Simulation summary

Compound, Symmetry, System, Theory, Remark, Result
monoclinic InGa4As4Sb, "Cm, no. 8", -, GAM, doubtful: it includes the strain energy of another functional's geometry, formation energy -0.19 eV per atom
trigonal Mn6Al2O, "P-3m1, no. 164", -, MACE-MPA-0 (machine-learned potential), -, lowest optical phonon at the zone centre (negative if imaginary) 68.17 cm⁻¹
tetragonal Hf4MnCu, "P4/mmm, no. 123", uniaxially strained by -0.5% along [100], PBEsol, -, magnetic moment 0.07 μB per atom
monoclinic ScRhCoSi2, "C2, no. 5", uniaxially strained by +1% along [100], r2SCAN, -, longest distance from Si to its first shell of neighbours 2.376 Å; mean transverse strain -0.225 %
rhombohedral Mg2AgO6Br, "R3, no. 146", -, PBEsol, doubtful: two programs disagree under PBEsol, formation energy -0.95 eV per atom
cubic ScPd2Sb, "Fm-3m, no. 225", -, HSE06, -, volume 17.6 Å³ per atom
monoclinic arsenic pentachloride, "C2/m, no. 12", at 0.5 GPa, HSE06+D3, -, electron effective mass 0.56 electron masses
tetragonal MnFe5Ga4, "P4/mmm, no. 123", +1.12% [100]/[001] shear strain, HSE06, doubtful: it relaxed to a cell whose proportions differ from the given one's by over 8%, density of states within about 0.2 eV of the Fermi level 0.255 states/eV per atom; spin polarisation near the Fermi level -9.81 %; largest spin moment on one atom 4.034 μB; energy relative to the unstrained cell 9.319 meV/atom; shear stress 0.459 GPa
trigonal VRu2TiN4, "P3m1, no. 156", -, MACE-MPA-0 (machine-learned potential), -, volume 9.4 Å³ per atom
NbRh2, Fd-3m, -, LDA, -, density of states within about 0.2 eV of the Fermi level 1.410 states/eV per atom
cubic Sr2MnReO6, "Fm-3m, no. 225", at 8 GPa, MACE-MPA-0 (machine-learned potential), -, volume 12.7 Å³ per atom
rhombohedral Sn3Cd2S5, "R3m, no. 160", -, EV93, -, hole mass (harmonic mean over directions) 0.882 m_e